When an O atom (neighbours Ga at 1.83 Å (which has 4 O), Zn at 1.98 Å (4 O), In at 2.18 Å (3 O); 3.72 Å from the defect) at an O vacancy (charge 0; the missing O was bonded to 3 In; nearest metals In at 1.9 Å, In at 2.0 Å, In at 3.0 Å, Zn at 3.3 Å and In at 3.6 Å) in amorphous InGaZnO4 of low density (4.75 g/cm³) (1 eV broadening, energy scale calibrated to ZnO's measured peak) is calculated with r²SCAN with a full core hole (remark: such values missed their lab check; a learned potential made the glass), the O K-edge onset energy (σ = 0.25 Mb) is 531.32 eV, the O K-edge absorption centroid position in the 528–548 eV window is 538.31 eV, the oxygen K-edge absorption peak energy (1st of 3 peaks) is 533.9 eV, the O K-edge absorption peak energy (2nd of 3 peaks) is 536.4 eV and the position of the 3rd of 3 oxygen K-edge X-ray absorption peaks is 542.6 eV.